Simulation summary

Within DFT-PBEsol, SrPbGe (space group Pnma) is found to have a volume per atom of 29 A^3/atom.

Within rVV10, a sheet of MoCu2Se4 (space group I-42m, no. 121) (2 layers) is found to have an electron effective mass of 0.91 m_e.

Within DFT (LDA), a (100)-oriented IrCoLaGe2 surface (space group I-4m2, no. 119) (8.2 Å film) (remark: doubtful: it includes the strain energy of another functional's geometry) is found to have an E_surf of 1.6 J m-2.

N substituting for O (next to 3 Ge) in TiGeO4 (space group Pmmm) (12.5% N) was studied in DFT-r2SCAN, where its total magnetic moment per cell equals 1 μB and its maximum local spin moment equals 0.732 μB.

Within DFT-r2SCAN, ordered PbS0.4Se0.6 (space group Immm, no. 71) (remark: doubtful) is found to have an electron effective mass of 0.16 m_e.

The (110) surface of IrCo2Ga (space group F-43m) (4.1 Å film) was studied in DFT-HSE06 (remark: doubtful), where its spin polarization near EF equals -5.93 %.

Within PET-MAD-S 1.6 (machine-learned potential), InZnPS (space group R3m, no. 160) is found to have a bulk modulus of 66 GPa.

Within DFT-PBEsol, Pt substituting for Al (site 2 of 2) in D022 TaAl3 (space group I4/mmm) (1 in 27) is found to have a near-Fermi-level density of states (DOS, window half-width ≈ 0.4 eV) of 0.278 states/eV per atom.